First-principles data

Al1 In2 N2 P1 (Imm2)
functional: PET-OMAD-S (machine-learned potential)
softest optical mode frequency at q = 0 (negative if unstable): -320.3 cm⁻¹

Ru1 Zn2 Zr3 (P-3m1)
functional: DFT (PBEsol)
softest optical mode frequency at q = 0 (negative if unstable): 101.7 cm⁻¹

Mg6 Sr2 Zn3 (P-62m)
functional: MACE-MPA-0 (machine-learned potential)
softest optical mode frequency at q = 0 (negative if unstable): 68.40 cm⁻¹

CsRb4I5 (R-3m)
functional: PET-OMat-S (machine-learned potential)
softest optical mode frequency at q = 0 (negative if unstable): 20.40 cm⁻¹

AsSeCl (C2/m)
functional: rVV10
softest optical mode frequency at q = 0 (negative if unstable): 62.05 cm⁻¹

Ag1 Zn4 (I4/mmm)
functional: PET-OMat-S (machine-learned potential)
softest optical mode frequency at q = 0 (negative if unstable): 53.85 cm⁻¹

Ge4 Ni1 Pd2 (R-3m)
functional: PET-OMat-S (machine-learned potential)
softest optical mode frequency at q = 0 (negative if unstable): 56.09 cm⁻¹

PtNi3Al6 (P3m1)
functional: MACE-MPA-0 (machine-learned potential)
softest optical mode frequency at q = 0 (negative if unstable): 87.67 cm⁻¹

Fe7 Ni2 (P-3m1)
functional: PET-OMat-S (machine-learned potential)
softest optical mode frequency at q = 0 (negative if unstable): 119.2 cm⁻¹

Ca5 Mg1 (P4/mmm)
functional: DFT (PBEsol)
softest optical mode frequency at q = 0 (negative if unstable): 73.88 cm⁻¹

Cu1 Sb1 Se1 (Pmn2_1)
functional: DFT (PBEsol)
softest optical mode frequency at q = 0 (negative if unstable): 54.38 cm⁻¹

RhSn2 (Fm-3m)
functional: DFT (PBEsol)
softest optical mode frequency at q = 0 (negative if unstable): 143.4 cm⁻¹

N1 Np2 Sb1 (R-3m)
functional: DFT (PBEsol)
softest optical mode frequency at q = 0 (negative if unstable): 67.59 cm⁻¹

Rb2ZnGe (Cmcm)
functional: DFT (PBEsol)
softest optical mode frequency at q = 0 (negative if unstable): 40.58 cm⁻¹

Cu4 Pd1 Pt5 (P4/mmm)
functional: EAM (force field)
softest optical mode frequency at q = 0 (negative if unstable): 39.09 cm⁻¹

Ca1 In1 N1 Sr1 (Cmcm)
functional: PET-MAD-S 1.6 (machine-learned potential)
softest optical mode frequency at q = 0 (negative if unstable): 46.05 cm⁻¹

Sr2La4Sn3O2 (I4/mmm)
functional: DFT (PBEsol)
softest optical mode frequency at q = 0 (negative if unstable): 38.02 cm⁻¹

Co3 Mn3 Si2 (R3m)
functional: DFT (PBEsol)
softest optical mode frequency at q = 0 (negative if unstable): 152.5 cm⁻¹

MgCd3S2Te2 (Cm)
functional: DFT (PBEsol)
softest optical mode frequency at q = 0 (negative if unstable): 30.43 cm⁻¹

Hg1 Se1 Te1 Zn1 (P3m1)
functional: Stillinger-Weber (force field)
softest optical mode frequency at q = 0 (negative if unstable): 33.61 cm⁻¹

Fe4Ni (R-3m)
functional: DFT (PBEsol)
remark: doubtful
softest optical mode frequency at q = 0 (negative if unstable): 104.4 cm⁻¹

HfV2B6 (P6/mmm)
functional: DFT (PBEsol)
softest optical mode frequency at q = 0 (negative if unstable): 241.8 cm⁻¹

Pt3Sn4 (C2/m)
functional: PET-OMat-S (machine-learned potential)
softest optical mode frequency at q = 0 (negative if unstable): 34.97 cm⁻¹

Ag1 Au2 In1 (I-4m2)
functional: PET-OMAD-S (machine-learned potential)
softest optical mode frequency at q = 0 (negative if unstable): 66.17 cm⁻¹